DFT results

| Compound | Space group | Case | measured | Method | Remark | ΔH<sub>f</sub> [eV/atom] |
|---|---|---|---|---|---|---|
| Ni<sub>2</sub>SnSeS<sub>2</sub> | C2/m | - | - | HSE06 | doubtful: it includes the strain energy of another functional's geometry | -0.4 |
| Si<sub>2</sub>SSe<sub>3</sub> | C2/m | C2/m order with 0% unlike pairs | - | rVV10 | - | -0.4 |
| NbAlPb<sub>2</sub>O<sub>6</sub> | Fm-3m | - | - | r²SCAN | - | -2.4 |
| W2Ru4IrPt | C2 | C2 order | - | HSE06 | doubtful: it includes the strain energy of another functional's geometry | -0.3 |
| Sr2Pd2Ag | C2/c | - | - | GGA-PBEsol | - | -0.5 |
| SnAu<sub>2</sub>Sb | P4/mmm | - | - | r²SCAN | - | -0.1 |
| HfZrPt2Pd4 | P4/mmm | - | - | rev-vdW-DF2 | - | -0.9 |
| Pb2SnS3 | Pmmn | - | - | GGA-PBEsol | - | -0.5 |
| ZrMgN<sub>2</sub> | I4<sub>1</sub>/amd | - | - | BEEF-vdW | - | -1.4 |
| BeCdHgSe3 | Cm | - | - | MACE-MPA-0 (machine-learned potential) | - | -0.5 |
| C6H18B3Cl6N3Pb3 | R3c | - | - | LDA | doubtful: it includes the strain energy of another functional's geometry | -0.5 |
| CuTiS3 | P21/m | - | - | vdW-DF-C09 | doubtful: it includes the strain energy of another functional's geometry | -0.9 |
| Cu<sub>5</sub>Pt | P4/mmm | - | - | RPA@r²SCAN | - | -0.1 |
| Pt<sub>2</sub>TiLi | P4/mmm | - | - | LDA | - | -0.8 |
| CuPtCo<sub>2</sub> | Pmmm | - | - | r²SCAN | - | 0.0 |
| AlAgMg<sub>2</sub>Te<sub>4</sub> | I-42m | - | - | r²SCAN | - | -0.7 |
| IrTl2SbO8 | Cmmm | - | - | r²SCAN | - | -1.0 |
| Zn<sub>2</sub>HgMgTe<sub>4</sub> | Aem2 | - | - | HSE06 | - | -0.6 |
| Na<sub>6</sub>O<sub>2</sub>ClBr | Cmmm | - | - | HSE06 | - | -1.5 |
| GaInLi<sub>2</sub>S<sub>4</sub> | I-42m | - | - | PET-MAD-S 1.6+D3(BJ) (machine-learned potential) | - | -1.2 |
| Ni<sub>3</sub>W | P4/mmm | - | - | LDA | doubtful: it includes the strain energy of another functional's geometry | 0.0 |
| Ga<sub>6</sub>MoNb | P4/mmm | - | - | LDA | doubtful: it includes the strain energy of another functional's geometry | -0.2 |
| ZrWCoSi2 | I-4m2 | - | - | GGA-PBEsol | - | -0.4 |
| In2AuSb | Amm2 | - | - | HSE06 | doubtful: it includes the strain energy of another functional's geometry | -0.1 |
| ScZr2In3 | Cmmm | - | - | RPA@r²SCAN | - | -0.4 |
| CrAs2 | Pnnm | - | - | GGA-PBEsol | not the ground state; doubtful | -0.1 |
| Hg<sub>3</sub>CdS<sub>4</sub> | P-43m | - | - | GGA-PBEsol | - | -0.3 |
| BaSrIr2O6 | P3m1 | - | - | SevenNet-l3i5 (machine-learned potential) | - | -1.6 |
| C<sub>8</sub>H<sub>18</sub>N<sub>2</sub>Se<sub>4</sub> | C2/m | - | - | GGA-PBEsol | doubtful: it includes the strain energy of another functional's geometry | -0.1 |
| Al<sub>3</sub>CuRu<sub>4</sub> | R-3m | - | - | SevenNet-l3i5 (machine-learned potential) | - | -0.4 |
| Y<sub>5</sub>P<sub>4</sub>Sb | R-3m | - | - | SevenNet-l3i5 (machine-learned potential) | - | -1.5 |
| tolbachite (CuCl2) | C2/m | - | formation enthalpy = -220.1 kJ/mol (298 K) | rev-vdW-DF2 | - | -0.6 |